Computed values

Q: What does r2SCAN give for BaGdO3 [R-3c]?
A: The plasma energy ħω_p is 3.00 eV, the root mean square (RMS) electron velocity on the Fermi surface is 4.63 ×10⁵ m/s, the resistivity–mean free path product (ρλ) is 26.3 ×10⁻¹⁶ Ω m² and the spin polarization of the current is 100 %.

Task: estimate the r2SCAN result for RbGa7 [R-3m].
Answer: plasma energy ħω_p 2.50 eV, root mean square (RMS) electron velocity on the Fermi surface 5.06 ×10⁵ m/s, resistivity–mean free path product (ρλ) 50.2 ×10⁻¹⁶ Ω m², lowest free-carrier plasma energy 0.82 eV, largest intraband plasma frequency 3.01 eV and ρλ product along the best axis 35.9 ×10⁻¹⁶ Ω m²

Task: estimate the r2SCAN result for CuScTiS4 [Imma].
Answer: plasma energy ħω_p 0.40 eV, root mean square (RMS) electron velocity on the Fermi surface 2.26 ×10⁵ m/s, resistivity–mean free path product (ρλ) 731 ×10⁻¹⁶ Ω m², lowest free-carrier plasma energy 0.35 eV, largest intraband plasma frequency 0.48 eV and ρλ product along the best axis 563 ×10⁻¹⁶ Ω m²

Q: What does r2SCAN give for V4PdPt5 [P4/mmm]?
A: The plasma energy ħω_p is 4.26 eV, the root mean square (RMS) electron velocity on the Fermi surface is 3.73 ×10⁵ m/s, the resistivity–mean free path product (ρλ) is 11.2 ×10⁻¹⁶ Ω m², the lowest free-carrier plasma energy is 2.47 eV, the largest intraband plasma frequency is 4.91 eV and the ρλ product along the best axis is 8.62 ×10⁻¹⁶ Ω m².

Q: What does r2SCAN give for Y2MgIr2 [Immm]?
A: The plasma energy ħω_p is 3.61 eV, the root mean square (RMS) electron velocity on the Fermi surface is 4.75 ×10⁵ m/s, the resistivity–mean free path product (ρλ) is 19.0 ×10⁻¹⁶ Ω m², the lowest free-carrier plasma energy is 3.06 eV, the largest intraband plasma frequency is 4.10 eV and the ρλ product along the best axis is 14.4 ×10⁻¹⁶ Ω m².

Task: estimate the r2SCAN result for Rb4KCd3F12 [Im-3m].
Answer: plasma energy ħω_p 0.76 eV, root mean square (RMS) electron velocity on the Fermi surface 1.16 ×10⁵ m/s, resistivity–mean free path product (ρλ) 110 ×10⁻¹⁶ Ω m² and spin polarization of the current -100 %

Task: estimate the r2SCAN result for Nd3NiGa10 [Pmmm].
Answer: plasma energy ħω_p 3.58 eV, root mean square (RMS) electron velocity on the Fermi surface 6.37 ×10⁵ m/s, resistivity–mean free path product (ρλ) 25.8 ×10⁻¹⁶ Ω m², lowest free-carrier plasma energy 2.12 eV, largest intraband plasma frequency 4.13 eV and ρλ product along the best axis 19.2 ×10⁻¹⁶ Ω m²

Task: estimate the r2SCAN result for CaMgCo2Ge2 [P-3m1].
Answer: plasma energy ħω_p 3.31 eV, root mean square (RMS) electron velocity on the Fermi surface 3.85 ×10⁵ m/s, resistivity–mean free path product (ρλ) 19.8 ×10⁻¹⁶ Ω m², lowest free-carrier plasma energy 1.06 eV, largest intraband plasma frequency 3.99 eV and ρλ product along the best axis 13.9 ×10⁻¹⁶ Ω m²